Calculations on Pd migration by the interstitial mechanism in W2C [P-31m] with RPBE on r2SCAN geometries (remark: not checked against measurements) yield an E_m in the (001) plane of 1.61 eV, a 3D migration barrier of 2.91 eV and a highest saddle-point energy along the Pd diffusion path relative to bulk Pd of 5.89 eV.
With PBEsol on r2SCAN geometries, we obtain for diffusion of interstitial Na in WN [Pm-3m, cubic] (remark: not checked against measurements) a 3D migration barrier of 6.94 eV and a highest saddle-point energy along the Na diffusion path relative to bulk Na of 7.67 eV.
Calculations on diffusion of interstitial Ti in Mo3Si [Pm-3n, cubic] with r²SCAN (remark: not checked against measurements) yield a 3D migration barrier of 1.00 eV, a highest saddle-point energy along the Ti diffusion path relative to bulk Ti of 7.64 eV, a ΔE (true interstitial − most stable form, on a host atom's site) of 0.11 eV and a migration barrier for purely interstitial diffusion, without occupying a host lattice site of 0.89 eV.
Calculations on diffusion of interstitial Pd in WC [P-6m2, hexagonal] with PBEsol on r2SCAN geometries (remark: not checked against measurements) yield an E_m in the (001) plane of 1.65 eV, an upper bound on the 3D migration barrier of 3.98 eV and a highest saddle-point energy along the Pd diffusion path relative to bulk Pd of 12.86 eV.